| crystal | symmetry | system | functional | volume [Å³/atom] |
|---|---|---|---|---|
| K4H2ClBr | P2/m | at 8 GPa | r2SCAN+D3(BJ) | 20.7 |
| TlAlPAs | R3m | - | PET-OMAD-S (machine-learned potential) | 24.9 |